Simulation summary

Crystal	Theory	Trap energy E$_T$ − E$_V$ [eV]	log10 hole capture coefficient [cm³/s]	DLTS signal peak temperature T$_p$ [K]	Radiative C$_n$ [10⁻¹³ cm³/s]
Sr dopant in GaN	VASP (HSE06 on PBE+U geometries)	1.078	-7.83	505	0.0958